First-principles data

Calculations on tetragonal Rb₂MgCl₄ (I4/mmm) with r²SCAN+rVV10 yield a density of 2.84 g/cm³, an energy above competing phases of -3 meV/atom and a cohesive energy of 3.56 eV/atom. Calculations on rhombohedral Sr₄HgSn₂ (R3̄m) with PBE yield a density of 4.98 g/cm³, an energy above competing phases of 13 meV/atom and a cohesive energy of 2.49 eV/atom. Calculations on monoclinic LiNiF₄ (P2₁/c) with r2SCAN yield a density of 3.89 g/cm³, an energy above competing phases of -1 meV/atom and a cohesive energy of 4.02 eV/atom. With r2SCAN, we obtain for CaNiIr (P4122) a density of 9.85 g/cm³, a cohesive energy of 5.04 eV/atom and a states at Fermi level of 0.47 per eV per atom. With r²SCAN+U, we obtain for orthorhombic CoZrF₆ (cobalt hexafluorozirconate) (Pmmm) a density of 3.27 g/cm³ and an energy above competing phases of 92 meV/atom. With r2SCAN, we obtain for trigonal NaBaCoC₂ (P3m1) a density of 3.90 g/cm³, an energy above competing phases of 117 meV/atom, a cohesive energy of 4.57 eV/atom and a states at Fermi level of 0.10 per eV per atom. Calculations on cubic LiRhAl₂ (Fm3̄m) with PBE yield a density of 4.95 g/cm³, an energy above competing phases of -61 meV/atom, a cohesive energy of 4.25 eV/atom and a states at Fermi level of 0.37 per eV per atom. Calculations on orthorhombic GeBrF₃ (Cmc2₁) with rev-vdW-DF2 yield a density of 3.20 g/cm³ and an energy above competing phases of 4 meV/atom. With r²SCAN+rVV10, we obtain for In3SbSeS2 (P3m1) a density of 5.06 g/cm³. With r2SCAN, we obtain for rhombohedral Ra₂LaBiO₆ (R3̄) a density of 8.45 g/cm³, an energy above competing phases of -100 meV/atom and a cohesive energy of 5.17 eV/atom. Calculations on cubic GdMgAu₂ (Fm3̄m) with PBE yield a density of 11.13 g/cm³, an energy above competing phases of -21 meV/atom, a cohesive energy of 3.58 eV/atom and a states at Fermi level of 0.60 per eV per atom. Calculations on rhombohedral PbSnSe₂ (R3m) with r²SCAN+rVV10 yield a density of 6.52 g/cm³, an energy above competing phases of 160 meV/atom and a cohesive energy of 3.41 eV/atom.